First-principles data

PBE+U gives monoclinic CuNiSi2O6 (C2/c, no. 15) a net spin moment of 0.30 μ_B/atom.
r²SCAN gives triclinic Cs4CaCo3F12 (P1, no. 1) a net spin moment of 0.15 μ_B/atom.
LDA gives MnOsSn (P63/mmc) a net spin moment of 0.95 μ_B/atom.
PBE predicts that cubic Rb2CrF6 (Fm-3m, no. 225) has a net spin moment of 0.22 μ_B/atom.
LDA gives monoclinic Co2PtAl4 (Cm, no. 8) a net spin moment of 0.05 μ_B/atom.
HSE06 gives monoclinic Cr2TiS4 (C2/m, no. 12) (uniaxial strain ∥ [001]: -1%) a net spin moment of 0.86 μ_B/atom.
LDA gives rhombohedral Bi2FeAlO6 (R3, no. 146) (+1.5% (0001) biaxial strain, out-of-plane dimension fixed) a net spin moment of 0.50 μ_B/atom.
revPBE predicts that monoclinic H2PbRu2As2O10 (C2/m, no. 12) (remark: not the ground state) has a net spin moment of 0.12 μ_B/atom.
PBE gives cubic Sc7Hf4Co4 (Fm-3m, no. 225) a net spin moment of 0.08 μ_B/atom.
PBEsol predicts that zincblende chromium monophosphide has a net spin moment of 1.12 μ_B/atom.
PBE gives Fe2OSe (R-3m) a net spin moment of 1.58 μ_B/atom.
PBEsol gives trigonal Co3Cu4Ti (P3m1, no. 156) a net spin moment of 0.57 μ_B/atom.
In experiments on LaFeO3 (orthorhombic perovskite, Pnma), the saturation moment per atom is 0.0088 μB (single crystal, in a saturating field, weak ferromagnetic moment of canted antiferromagnet). HSE06 gives cubic LaFeO3 (Pm-3m) a net spin moment of 1.00 μ_B/atom.
PBE gives rhombohedral LaCo6Ni6B6 (R-3m, no. 166) a net spin moment of 0.06 μ_B/atom.
PBE+U predicts that cubic SrGeCrNbO6 (F-43m, no. 216) has a net spin moment of 0.30 μ_B/atom.
PBE predicts that Cr6PAs3 (Cmc21) has a net spin moment of 0.40 μ_B/atom.